Formula	Space group	Case	Functional	Remark	Result
bixbyite In2O3	Ia-3	Pd on In's site, charge 0, spin 1/2, on the In site with 6 O at a mean 2.18 Å, about Ci symmetry, nucleus: In with 6 O at 2.14 to 2.24 Å, 3.35 Å from the atom with the most spin, mean of 2 alike, the lower in axial coupling's size of 2 such	HSE06	rough, as it's sensitive to the k-mesh; the isotropic part lacks core polarization	isotropic ¹¹⁵In hyperfine coupling a -35.1 MHz; axial ¹¹⁵In hyperfine coupling b (A∥ = a + 2b) 0.77 MHz
monoclinic zirconia	P2<sub>1</sub>/c	oxygen–oxygen complex (O<sub>i</sub>–O<sub>i</sub>), charge +1, at a 3-fold site of O, C1 symmetry, atom: the defect's O with the shorter distance to its nearest O, with 1 O and 3 Zr as neighbours	r2SCAN	-	on-site force constant (stiffest axis, with all other atoms held) 26.7 eV/Å²; on-site force constant (middle axis, with all other atoms held) 11.9 eV/Å²; on-site force constant (softest axis, with all other atoms held) 5.01 eV/Å²
amorphous In-Ga-Zn oxide (In:Ga:Zn = 1:4:1)	-	Ga atom (bonded to 4 O and 1 H; to 4 O without the defect; 1.86 Å from the defect) at interstitial H (charge -1; as H on metal; nearest metals In at 1.9 Å, Ga at 1.9 Å, Zn at 2.6 Å, Ga at 2.8 Å and Zn at 3.1 Å)	HSE06 on r2SCAN geometries	such values missed their lab check; a learned potential made the glass; usually not the lowest form at this charge; includes a lasting rearrangement of the glass; the sign means little, as η is near 1	quadrupole coupling C_Q of ⁷¹Ga -13.0 MHz
a-Ga-Zn-O (cation ratio Ga:Zn = 5:1)	-	Ga atom (neighbours O at 1.82, 1.84, 1.87 and 1.93 Å; nearest metal Ga at 3.03 Å; 3.8 Å from the defect) at an O vacancy holding one H (charge 0; as H on metal; the missing O was bonded to 3 Ga; nearest metals Ga at 1.8 Å, Ga at 1.9 Å, Ga at 2.5 Å, Ga at 3.0 Å and Zn at 3.0 Å)	r2SCAN	a learned potential made the glass; this form is never the stable one in HSE06	net s spin on the atom (in its PAW sphere) -0.002 electrons; net p spin on the atom (in its PAW sphere) -0.001 electrons; net d spin on the atom (in its PAW sphere) 0.001 electrons
Ga vacancy near the interface of coherently strained Al<sub>0.25</sub>Ga<sub>0.75</sub>N on GaN(0001)	-	3.5 Å into the Al0.25Ga0.75N from interface 2, the N face, (000-1), of GaN against Al0.25Ga0.75N, at a site bonded to 4 N, Fermi level at the VBM of GaN, against α-Ga	HISS	one site in one model; a broken-symmetry spin state; a hybrid's energy for a metal is a doubtful reference; not checked against measurements	formation energy (charge +1) 6.78 eV
a-Ga-Zn-O (cation ratio Ga:Zn = 1:2)	-	O vacancy holding two H (charge +2)	r2SCAN	not checked against measurements; a learned potential made the glass; with the core hole its sign may differ; some sites include a lasting rearrangement of the glass	scatter (1σ) of the initial-state O 1s binding-energy shift (among 7 sites, each averaged over the O other than a hydroxyl's within 4 Å of the defect, relative to the same atoms without it) 0.09 eV
gaseous MeN=CH2	-	name: N-methylmethanimine	binary-encounter-Bethe (BEB) theory on G0W0 levels//ωB97X-D3(BJ)	not checked against measurements	electron energy at the peak of the ionization cross section 77 eV
inward hopping of C atoms at the RuAl(110) surface with Al/Ru termination	-	1.3 C nm⁻², initial state: lowest-energy site ≤ 2.15 Å deep, final state: lowest-energy site 2.15–4.3 Å deep	RPBE on rescaled rev-vdW-DF2 geometries	not checked against measurements	overall barrier (without zero-point energy) 1.54 eV
β-ZrF4(-111)	-	reaction Zr* + 4 F* + 4 Zn(C2H5)2(g) → Zr vacancy + Zr(C2H5)4(g) + 4 ZnF(C2H5)(g) at a top Zr atom (originally bonded to 6 F), 1.80 nm² cell	HSE06-D3(BJ)//r2SCAN+rVV10	r2SCAN+rVV10 missed its lab check on which materials etch	overall reaction energy per atom removed 7.39 eV
amorphous In-Zn oxide (In:Zn = 1:5)	-	In atom (bonded to 6 O; 3.76 Å from the defect) at an O vacancy holding one H (charge +1; as H on metal; the missing O was bonded to 1 In and 3 Zn; nearest metals Zn at 2.1 Å, Zn at 2.2 Å, Zn at 2.4 Å, In at 2.4 Å and Zn at 3.1 Å)	r2SCAN	not checked against measurements; a learned potential made the glass; without the cell's charged background, about 0.2 eV higher per unit of positive charge; with the core hole its sign may differ	initial-state In 1s binding-energy shift (relative to its element's mean in the defect-free film) 0.27 eV; initial-state In 1s binding-energy shift (relative to the same atom without the defect) 0.20 eV
otherwise H-saturated Si(110)	-	reaction C2H4(g) → C2H4* (addition to dangling bonds; one C atom bonds to each site) at two top atoms that face each other across a trough (bare Ge and bare Ge), 1.25 nm² simulation cell	RPBE//r2SCAN+rVV10	r2SCAN+rVV10 missed its lab check on barriers	activation barrier (from the adsorbed state) 0.06 eV; transition-state energy (relative to the separated reactants) 0.22 eV; reverse barrier 1.72 eV; overall barrier (largest rise from any state to a later one) 0.22 eV
wet-etch step in which aqueous NH<sub>2</sub>O⁻ breaks the Ge-Si bond of the SiGe cluster model Ge(SiH<sub>3</sub>)<sub>3</sub>-SiH<sub>3</sub>	-	3 extra explicit H2O, [etchant] = 1 M, direct route, no adduct	ωB97M-V/SMD//B3LYP-D4	this method missed its lab check	Gibbs energy of the reactant complex relative to the separated reactants (25 °C) 26.6 kJ/mol; Gibbs energy of the intermediate relative to the separated reactants (with the bond broken and a new group on the center, 25 °C) 116.1 kJ/mol; Gibbs energy of the second transition state relative to the separated reactants (Ge-O forms and H transfer, 25 °C) 134.3 kJ/mol; Gibbs energy of the product complex relative to the separated reactants (25 °C) 48.5 kJ/mol